Relaxed structures from a DFT study of these cases:
- a Ge dangling bond (backed by three Ge) with added NH2 near the interface of Al2O3 on Ge(001)
- a Ge dangling bond (backed by three Ge) near the interface of Al2O3 on Ge(001)

They can include metastable forms and reference structures, such as a clean host or a free molecule. Learned potentials proposed many of the starting structures, and made any amorphous part.

A periodic cell (Al52Ge96H5NO90), relaxed in r2SCAN:
244
Lattice="11.3521 0 0 0 11.3521 0 0.9681 0.4424 29.8057" pbc="T T T"
O 8.536 8.73 0.088
Ge 5.025 10.569 0.433
Ge 2.062 1.945 0.518
Ge 4.402 4.229 0.489
Ge 7.478 1.435 0.679
Ge 10.556 5.016 0.792
Ge 1.099 6.588 0.847
Ge 7.481 7.429 0.847
Ge 9.88 9.707 0.876
Ge 0.261 3.038 1.841
Ge 3.36 0.322 1.902
Ge 5.982 2.945 1.931
Ge 3.091 5.752 1.959
Ge 5.85 8.8 1.979
Ge 0.245 8.506 2.103
Ge 8.776 0.074 2.181
Ge 8.833 5.891 2.235
Ge 1.755 10.151 3.242
Ge 4.471 7.272 3.34
Ge 10.283 1.575 3.375
Ge 1.722 4.316 3.429
Ge 7.316 4.414 3.424
Ge 4.629 1.614 3.51
Ge 7.329 10.027 3.543
Ge 10.195 7.294 3.685
Ge 0.355 0.164 4.787
Ge 8.799 2.977 4.799
Ge 5.913 5.872 4.81
Ge 3.081 8.697 4.771
Ge 5.975 0.15 4.919
Ge 3.134 2.97 4.893
Ge 0.314 5.762 4.88
Ge 8.758 8.699 5.01
Ge 1.699 7.256 6.25
Ge 1.729 1.541 6.295
Ge 7.412 1.573 6.29
Ge 4.534 4.44 6.266
Ge 10.214 4.373 6.263
Ge 7.34 7.218 6.318
Ge 4.517 10.065 6.252
Ge 10.25 10.142 6.279
Ge 3.136 0.116 7.699
Ge 8.834 0.177 7.717
Ge 0.276 2.968 7.683
Ge 5.964 3.004 7.672
Ge 3.121 5.847 7.683
Ge 8.802 5.795 7.683
Ge 0.27 8.659 7.675
Ge 5.93 8.667 7.694
Ge 4.557 1.557 9.105
Ge 10.236 1.581 9.14
Ge 1.697 4.407 9.098
Ge 7.4 4.385 9.102
Ge 10.203 7.23 9.115
Ge 4.53 7.252 9.107
Ge 1.698 10.063 9.087
Ge 7.381 10.082 9.102
Ge 6.002 0.17 10.545
Ge 3.087 2.942 10.513
Ge 8.796 2.975 10.543
Ge 5.983 5.831 10.467
Ge 11.641 5.82 10.545
Ge 3.092 8.65 10.503
Ge 8.778 8.651 10.535
Ge 11.669 11.496 10.503
Ge 4.558 4.397 11.82
Ge 4.505 10.083 11.874
Ge 10.225 10.116 11.887
Ge 1.683 1.523 12.006
Ge 7.432 1.565 12.019
Ge 10.244 4.353 11.955
Ge 7.344 7.215 11.957
Ge 1.694 7.275 11.974
Ge 5.929 3.044 13.308
Ge 3.17 5.778 13.253
Ge 8.82 5.782 13.328
Ge 5.863 8.67 13.303
Ge 11.619 8.768 13.353
Ge 3.137 11.433 13.394
Ge 8.944 11.513 13.418
Ge 11.547 2.865 13.458
Ge 1.8 4.309 14.637
Ge 7.35 10.085 14.604
Ge 4.651 1.49 14.723
Ge 10.19 7.304 14.684
Ge 7.449 4.318 14.775
Ge 4.47 7.205 14.753
Ge 1.64 10.15 14.918
Ge 10.124 1.621 15.153
Ge 11.76 5.875 15.827
Ge 6.448 0.488 15.981
Ge 6.257 6.051 15.983
Ge 8.555 8.57 16.026
Ge 3.108 2.786 16.098
Ge 2.772 8.352 16.154
Ge 7.932 2.466 16.373
Ge 0.568 0.429 16.566
O 7.468 7.227 16.67
O 1.491 7.049 16.826
H 11.035 5.184 16.996
O 1.77 1.899 17.084
O 6.376 3.121 17.375
O 9.102 9.491 17.378
H 5.939 11.519 17.375
O 3.578 9.113 17.47
O 3.585 3.537 17.642
O 5.775 5.835 17.713
O 8.705 2.308 18.057
O 11.715 10.981 18.083
O 6.476 9.135 18.19
Al 5.25 4.209 18.392
Al 6.602 7.33 18.54
Al 1.842 3.129 18.568
Al 0.992 6.736 18.588
Al 4.784 9.156 18.686
O 1.688 5.068 18.808
Al 7.049 2.392 18.979
O 11.411 3.037 18.98
Al 8.351 9.351 18.984
O 5.775 1.259 19.224
O 1.274 8.302 19.196
O 10.75 6.184 19.331
O 8.141 7.555 19.386
Al 11.7 9.758 19.38
Al 9.867 2.195 19.535
O 5.062 7.657 19.574
O 6.612 3.937 19.725
O 4.367 4.754 19.827
O 10.064 9.142 19.831
O 4.457 10.371 19.926
Al 11.198 4.555 20.036
O 7.705 10.63 20.045
O 2.496 2.986 20.22
Al 6.022 11.271 20.219
O 8.107 1.863 20.346
Al 2.71 4.902 20.333
Al 9.784 7.413 20.325
O 10.262 0.668 20.55
O 9.769 3.711 20.686
O 1.361 10.672 20.692
Al 5.627 4.4 21.132
O 2.959 6.55 21.086
Al 3.098 10.448 21.087
O 1.06 4.944 21.285
Al 4.53 7.471 21.264
Al 8.542 11.633 21.349
Al 11.619 0.413 21.646
Al 8.408 3.089 21.61
O 5.653 6.097 21.701
O 11.167 7.36 21.718
O 8.775 6.947 21.815
Al 2.734 2.359 21.863
Al 1.398 6.596 21.925
O 3.454 0.623 22.015
O 3.514 8.962 22.003
O 6.27 11.495 21.994
O 4.58 3.264 22.058
O 6.244 8.482 22.116
O 0.972 1.866 22.313
O 7.265 4.186 22.34
Al 7.074 6.948 22.288
O 8.81 1.635 22.573
O 8.503 10.302 22.678
Al 4.912 0.569 23.064
Al 10.038 7.076 23.052
Al 6.765 9.834 23.12
O 11.272 10.859 23.15
O 2.586 3.217 23.487
O 1.715 6.693 23.59
Al 4.306 3.427 23.807
Al 3.855 9.034 23.759
O 5.113 10.345 23.869
Al 0.906 2.659 24.033
O 7.396 6.409 23.959
Al 9.764 10.216 23.974
Al 7.111 4.555 24.1
O 10.387 5.748 24.217
O 10 8.42 24.186
O 4.836 1.797 24.316
Al 8.866 1.795 24.285
O 10.3 2.855 24.405
O 4.435 7.566 24.394
O 5.305 4.742 24.53
O 7.376 2.728 24.571
O 2.59 9.986 24.637
Al 1.051 10.883 24.553
Al 12.133 5.892 24.719
O 7.14 9.08 24.848
O 1.326 1.204 25.049
O 9.03 11.531 24.999
O 0.891 4.204 25.162
Al 9.935 4.358 25.359
Al 4.898 6.309 25.448
Al 7.649 7.428 25.387
O 11.222 10.04 25.58
O 8.163 4.679 25.671
Al 10.718 8.228 25.947
Al 5.185 1.433 26.057
O 12.01 6.936 26.148
O 6.584 11.688 26.188
Al 7.308 3.205 26.328
Al 6.429 9.93 26.291
O 9.053 7.589 26.428
Al 3.25 10.11 26.362
O 3.73 0.543 26.453
O 6.337 6.85 26.482
O 2.763 3.064 26.665
O 3.757 5.846 26.728
Al 8.398 11.634 26.739
Al 2.134 1.398 26.759
O 5.664 2.942 26.823
O 8.515 2.107 26.907
Al 0.931 3.778 26.931
O 10.464 3.992 27.002
O 2.757 8.472 26.959
O 4.881 9.564 26.973
O 1.703 10.936 27.229
Al 2.137 6.806 27.276
O 7.93 9.918 27.335
Al 11.271 10.546 27.437
O 11.944 2.118 27.492
Al 3.452 4.321 27.628
O 9.985 11.712 27.59
O 10.72 8.887 27.653
Al 10.145 2.235 27.757
O 1.748 5.049 27.871
Al 9.001 8.615 27.971
H 11.017 5.676 28.234
Al 6.384 6.803 28.293
Al 3.869 8.586 28.437
O 6.271 5.161 28.89
O 7.959 7.468 28.928
H 5.542 10.528 28.886
O 2.634 1.333 28.985
O 2.509 7.315 28.98
Al 2.142 11.016 29
H 9.722 5.222 29.06
N 10.528 5.841 29.104
O 5.207 7.729 29.084
O 11.776 10.779 29.308
O 9.59 2.624 29.409
O 3.959 3.763 29.368
O 3.298 9.891 29.465
O 7.31 0.76 29.669

A periodic cell (Al52Ge96H5NO90), relaxed in HSE06:
244
Lattice="11.3521 0 0 0 11.3521 0 0.9681 0.4424 29.8057" pbc="T T T"
O 8.545 8.737 0.086
Ge 2.056 1.959 0.524
Ge 4.387 4.246 0.49
Ge 5.012 10.571 0.456
Ge 7.462 1.447 0.67
Ge 10.56 5.026 0.818
Ge 1.096 6.609 0.844
Ge 7.49 7.444 0.834
Ge 9.877 9.721 0.864
Ge 3.35 0.335 1.911
Ge 5.974 2.961 1.929
Ge 0.272 3.058 1.864
Ge 3.087 5.771 1.963
Ge 5.861 8.809 1.988
Ge 0.241 8.527 2.102
Ge 8.777 0.095 2.17
Ge 8.83 5.912 2.245
Ge 1.751 10.166 3.246
Ge 4.473 7.287 3.344
Ge 10.282 1.591 3.378
Ge 1.727 4.339 3.441
Ge 7.31 4.428 3.424
Ge 4.626 1.631 3.512
Ge 7.336 10.047 3.544
Ge 10.196 7.316 3.689
Ge 0.352 0.178 4.791
Ge 8.797 2.993 4.798
Ge 5.912 5.886 4.814
Ge 3.081 8.713 4.773
Ge 5.976 0.167 4.918
Ge 3.137 2.989 4.9
Ge 0.314 5.783 4.884
Ge 8.76 8.721 5.014
Ge 1.728 1.558 6.297
Ge 7.413 1.59 6.292
Ge 10.212 4.39 6.263
Ge 4.536 4.456 6.274
Ge 7.34 7.235 6.318
Ge 1.701 7.273 6.254
Ge 4.518 10.081 6.252
Ge 10.252 10.16 6.286
Ge 3.138 0.132 7.7
Ge 8.833 0.193 7.722
Ge 0.275 2.985 7.685
Ge 5.965 3.019 7.677
Ge 8.802 5.812 7.684
Ge 3.12 5.863 7.688
Ge 0.271 8.675 7.68
Ge 5.93 8.684 7.696
Ge 4.558 1.572 9.109
Ge 10.236 1.598 9.143
Ge 1.696 4.422 9.102
Ge 7.401 4.402 9.105
Ge 10.204 7.245 9.118
Ge 4.53 7.268 9.111
Ge 1.7 10.079 9.09
Ge 7.381 10.097 9.106
Ge 6.003 0.185 10.55
Ge 11.671 0.162 10.503
Ge 3.085 2.956 10.516
Ge 8.795 2.991 10.548
Ge 5.983 5.848 10.47
Ge 11.641 5.835 10.549
Ge 3.09 8.664 10.507
Ge 8.778 8.664 10.539
Ge 4.559 4.411 11.821
Ge 4.507 10.097 11.877
Ge 10.228 10.131 11.886
Ge 1.683 1.538 12.01
Ge 7.433 1.579 12.025
Ge 10.246 4.366 11.96
Ge 7.345 7.227 11.963
Ge 1.692 7.289 11.981
Ge 5.929 3.059 13.311
Ge 3.168 5.789 13.255
Ge 8.822 5.793 13.334
Ge 5.861 8.68 13.306
Ge 11.619 8.785 13.358
Ge 3.138 11.447 13.394
Ge 8.95 11.527 13.418
Ge 11.544 2.875 13.461
Ge 1.795 4.322 14.639
Ge 7.353 10.102 14.598
Ge 4.646 1.51 14.723
Ge 10.185 7.324 14.688
Ge 7.448 4.331 14.781
Ge 4.47 7.214 14.755
Ge 1.649 10.162 14.921
Ge 10.125 1.628 15.157
Ge 11.765 5.901 15.83
Ge 6.45 0.508 15.971
Ge 6.257 6.064 15.993
Ge 8.545 8.584 16.031
Ge 3.099 2.797 16.103
Ge 2.778 8.361 16.16
Ge 7.931 2.482 16.375
Ge 0.575 0.438 16.563
O 7.456 7.249 16.666
O 1.504 7.064 16.82
H 11.043 5.222 17.01
O 1.765 1.909 17.079
O 6.375 3.134 17.376
O 9.094 9.498 17.38
H 5.941 11.514 17.358
O 3.593 9.114 17.469
O 3.578 3.543 17.642
O 5.785 5.843 17.719
O 8.704 2.329 18.05
O 11.717 10.981 18.07
O 6.479 9.146 18.204
Al 5.252 4.216 18.396
Al 6.604 7.344 18.545
Al 1.841 3.141 18.569
Al 0.987 6.742 18.583
Al 4.787 9.164 18.69
O 1.687 5.078 18.801
Al 7.048 2.394 18.972
O 11.41 3.05 18.977
Al 8.356 9.355 18.987
O 5.794 1.243 19.206
O 1.262 8.308 19.183
O 10.749 6.189 19.326
O 8.145 7.562 19.384
Al 11.7 9.765 19.37
Al 9.865 2.211 19.533
O 5.065 7.666 19.575
O 6.599 3.929 19.73
O 4.365 4.764 19.825
O 10.068 9.146 19.827
O 4.461 10.377 19.927
Al 11.197 4.564 20.028
O 7.716 10.635 20.049
O 2.494 3 20.219
Al 6.033 11.268 20.215
O 8.114 1.869 20.335
Al 2.707 4.913 20.325
Al 9.787 7.42 20.323
O 10.269 0.684 20.549
O 9.765 3.721 20.676
O 1.365 10.676 20.685
Al 5.621 4.41 21.131
O 2.953 6.559 21.079
Al 3.102 10.454 21.085
O 1.06 4.952 21.272
Al 4.527 7.477 21.26
Al 8.553 11.644 21.343
Al 11.628 0.419 21.641
Al 8.401 3.099 21.597
O 5.65 6.107 21.697
O 11.16 7.357 21.711
O 8.772 6.961 21.814
Al 2.738 2.369 21.86
Al 1.391 6.597 21.916
O 3.456 0.631 22.007
O 3.517 8.969 22.003
O 6.265 11.492 21.989
O 4.576 3.275 22.055
O 6.242 8.486 22.116
O 0.982 1.869 22.31
O 7.263 4.201 22.326
Al 7.071 6.955 22.284
O 8.806 1.649 22.561
O 8.504 10.314 22.67
Al 10.036 7.083 23.048
Al 4.91 0.571 23.055
Al 6.764 9.844 23.108
O 11.282 10.866 23.145
O 2.59 3.22 23.484
O 1.699 6.693 23.578
Al 4.308 3.428 23.802
Al 3.86 9.04 23.759
O 5.114 10.351 23.863
Al 0.909 2.664 24.025
O 7.39 6.415 23.953
Al 9.77 10.223 23.955
Al 7.106 4.564 24.086
O 10.382 5.758 24.213
O 10.005 8.431 24.174
O 4.835 1.798 24.306
Al 8.869 1.805 24.273
O 10.305 2.862 24.387
O 4.424 7.57 24.399
O 7.375 2.737 24.538
O 5.3 4.746 24.527
O 2.595 9.998 24.635
Al 1.054 10.891 24.552
Al 12.124 5.902 24.714
O 7.132 9.085 24.837
O 1.326 1.213 25.042
O 9.038 11.535 24.975
O 0.887 4.212 25.15
Al 9.933 4.358 25.341
Al 4.89 6.312 25.448
Al 7.635 7.436 25.378
O 8.161 4.676 25.649
O 11.225 10.046 25.572
Al 10.71 8.238 25.933
Al 5.187 1.434 26.046
O 12.009 6.955 26.136
O 6.587 11.692 26.164
Al 7.313 3.198 26.291
Al 6.422 9.94 26.274
O 9.042 7.602 26.41
Al 3.248 10.126 26.359
O 3.724 0.562 26.455
O 6.33 6.856 26.478
Al 2.125 1.413 26.749
O 2.75 3.081 26.679
O 3.748 5.856 26.731
Al 8.403 11.633 26.704
O 8.531 2.105 26.847
O 5.685 2.93 26.807
Al 0.919 3.788 26.918
O 10.458 3.999 26.984
O 2.753 8.49 26.96
O 4.876 9.583 26.96
O 1.696 10.953 27.219
Al 2.128 6.827 27.27
O 7.923 9.929 27.315
Al 11.265 10.552 27.424
O 11.933 2.129 27.476
Al 3.415 4.347 27.64
O 10.704 8.896 27.636
O 9.979 11.715 27.572
Al 10.135 2.237 27.733
O 1.725 5.069 27.859
Al 8.986 8.626 27.948
H 10.997 5.626 28.266
Al 6.375 6.82 28.29
Al 3.86 8.601 28.432
O 6.257 5.189 28.904
O 7.953 7.491 28.924
H 5.532 10.516 28.913
O 2.602 1.35 29.005
O 2.504 7.323 28.977
Al 2.131 11.031 28.988
H 9.731 5.128 29.111
N 10.511 5.779 29.137
O 5.2 7.752 29.073
O 11.769 10.776 29.291
O 9.547 2.624 29.372
O 3.942 3.782 29.376
O 3.285 9.909 29.452
O 7.28 0.772 29.703
